optB88-vdW//rev-vdW-DF2 run on reaction Ru(EtCp)(dmpd)* + H* → Ru(EtCp)* + Hdmpd* on Ru(0001), Hdmpd: 2,4-dimethyl-1,3-pentadiene, dmpd: 2,4-dimethylpentadienyl (remark: the same calculation in rev-vdW-DF2 missed its lab check; an adsorbed state has a lower form, perhaps behind a barrier; the path may rise further; only an estimate, as no saddle converged) finished: E_TS − E_IS, with the reactants adsorbed separately as the initial state = 1.10 eV
r2SCAN+rVV10//rev-vdW-DF2 run on surface reaction CCHC(C)O(ads) + O(ads) → CCC(C)O(ads) + OH(ads) on Mo(321) (remark: the same calculation in rev-vdW-DF2 missed its lab check) finished: E_TS − E_IS, with the reactants adsorbed separately as the initial state = 1.96 eV